- low-cristobalite SiO2(101) carrying 4.9 single silanol (≡Si–OH) sites per nm², etch step (*O)3SiCl + HF(g) → (*O)2SiClF + *OH (HF breaking the Si-O back bond), cell area 1.63 nm²: transition-state theory on HSE06-D3(BJ)//r2SCAN+rVV10 with a ωB97M-V cluster correction (remark: r2SCAN+rVV10 missed its lab check on barriers) decadic logarithm of the barrier-crossing frequency per vacant site in s⁻¹ from the gas at 1 Torr and 25 °C -15.1, decadic logarithm of the barrier-crossing frequency per vacant site in s⁻¹ from the gas at 1 Torr and 250 °C -7.6, decadic logarithm of the barrier-crossing frequency per vacant site in s⁻¹ from the gas at 1 Torr and 600 °C -3.6, decadic logarithm of the barrier-crossing rate constant in s⁻¹ from the adsorbed state at 25 °C -14.5, decadic logarithm of the barrier-crossing rate constant in s⁻¹ from the adsorbed state at 250 °C -3.0, decadic logarithm of the barrier-crossing rate constant in s⁻¹ from the adsorbed state at 600 °C 3.1
- Si(110) with hydrogen termination, reaction SnCl2(g) + H* → SnHCl2* (insertion in a surface bond) at a surface Si atom, cell area 1.25 nm²: transition-state theory on rev-vdW-DF2//r2SCAN+rVV10 (remark: not checked against measurements) log10 of the number of barrier crossings per second per free site from the gas at 1 Torr and 400 °C -7.3, log10 of the number of barrier crossings per second per free site from the gas at 1 Torr and 600 °C -5.3, log10 of the number of barrier crossings per second per free site from the gas at 1 Torr and 800 °C -3.9, log10 of the number of barrier crossings per second per free site from the gas at 1 Torr and 1000 °C -3.0, decadic logarithm of the unimolecular rate constant (s⁻¹) for reaction of the adsorbed complex at 400 °C 0.2, decadic logarithm of the unimolecular rate constant (s⁻¹) for reaction of the adsorbed complex at 600 °C 3.0